Calculated properties

We ran r²SCAN on silver(I) orthoborate [R32] (uniaxial [0001] strain of -2.4%) (remark: doubtful: the average over energy may be far from the value at the Fermi level itself, and can even change the other way) and found that its electronic density of states near the Fermi level (within about 0.2 eV) is 0.195 states/eV per atom. We ran PBE on ordered Ge₀.₅Si₂Sn₀.₅C₂ [Imm2] (under biaxial strain of -2% in the (001) plane) and found that its electronic density of states near the Fermi level (within about 0.2 eV) is 0.098 states/eV per atom, its strain energy is 10.02 meV/atom and its average in-plane stress (tensile positive) is -6.154 GPa.